clean Si(100)-p(2×2) (buckled dimers) + 10.2 Cl/nm², one impact of a neutral 35 eV Ar atom, incident along the normal, on a line that passes 1.55 Å from Cl 0.7 Å below the top and 1.81 Å from Cl 1.9 Å below the top, slab at 0 K; PBEsol on r2SCAN geometries (remark: not checked against measurements; a longer run might end differently; one trajectory, not a mean); E(relaxed slab) + E(departed species at rest) − E(initial slab) − E(free projectile): 3.52 eV
hydroxylated monoclinic HfO2(001), with 7.6 bridging OH per nm², one impact of a neutral 25 eV Ar atom, incident along the normal, aimed at a point 0.1 Å from the highest Hf atom, on a line that passes 1.83 Å from O at the top and 1.78 Å from O 0.3 Å below the top, slab at 0 K; RPBE on r2SCAN geometries (remark: not checked against measurements; one trajectory, not a mean; too near zero to tell its sign); E(relaxed slab) + E(departed species at rest) − E(initial slab) − E(free projectile): -0.08 eV